DFT results

monoclinic CaAlTaO5 in #14
functional: r2SCAN shifted to the HSE06 gap
onset of direct absorption at 1 per μm: 5.87 eV
calculated onset above band gap: 0.29 eV
onset of direct absorption at 10 per μm: 6.18 eV
direct absorption at 589 nm: 0.00 per μm
efficiency of an ideal solar cell 0.5 μm thick by direct absorption: 0.0 %

AgAuCr2Se4 in P-6m2
functional: DFT (r2SCAN)
largest spin moment within a sphere: 2.89 μB
mean spin splitting in the top 1 eV of filled states: 0.007 eV
mean spin splitting in the bottom 1 eV of empty states: 0.027 eV
best other order less best altermagnet: 1.6 meV per magnetic atom

trigonal MgHgTe2 in #156
functional: r2SCAN+rVV10
elastic constant (C11): 59.1 GPa
elastic constant (C12): 35.1 GPa
elastic constant (C13): 27.1 GPa
elastic constant (C33): 67.0 GPa
elastic constant (C44): 10.3 GPa
elastic constant (C14): 0.2 GPa

tetragonal Sc2MgP2 in #127
functional: DFT (r2SCAN)
resistivity times mean free path along worst axis: 82.2 ×10⁻¹⁶ Ω m²

PbLa3O6 in R-3
functional: r2SCAN + spin-orbit coupling
r2SCAN gap with the coupling: 2.23 eV

SiPF in P3m1
functional: r2SCAN+rVV10 shifted to the HSE06 gap
refractive index at 589 nm (across c): 2.55
refractive index at 589 nm (along c): 1.88

C4H4O5N in P-1
functional: r2SCAN+rVV10
nearest neighbours (H–O): 0.98 Å
nearest neighbours (C–O): 1.21 Å
nearest neighbours (C–N): 1.33 Å

triclinic C6H10Cl2N2O in #2
functional: hybrid DFT (HSE06)
calculated band gap: 4.58 eV

tetragonal Zr2Ir2Sn in #127
functional: DFT (r2SCAN)
volume: 19.0 Å³/atom

hexagonal CaPd5 in #191
functional: DFT (r2SCAN)
elastic constant (C11): 186 GPa
elastic constant (C12): 91.3 GPa
elastic constant (C13): 93.8 GPa
elastic constant (C33): 243 GPa
elastic constant (C44): 52.1 GPa

CaMg3Si4O12 in C2
functional: DFT (r2SCAN)
r2SCAN gap without the coupling: 5.67 eV

tetragonal PH4Cl in #129
functional: r2SCAN+rVV10
electron effective mass: 0.51 m_e

tetragonal CaPdPtIn2 in #129
functional: DFT (r2SCAN)
reflectance (450 nm): 51 %
reflectance (550 nm): 65 %
reflectance (633 nm): 69 %
reflectance (650 nm): 69 %

Fe4Rh in I4/m
functional: DFT (r2SCAN)
permittivity at 633 nm (ε1): -2.8
permittivity at 633 nm (ε2): 23

tetragonal Ni8Sb in #139
functional: DFT (r2SCAN)
mean Bader charge (Ni): -0.05 e
mean Bader charge (Sb): 0.36 e

In2SiTe in I-42d
functional: r2SCAN+rVV10
bulk over shear modulus: 2.18
longitudinal sound speed: 3.92 km/s
transverse sound speed: 2.09 km/s
mean sound speed: 2.33 km/s
Debye temperature: 220 K
minimum lattice thermal conductivity: 0.45 W/(m K)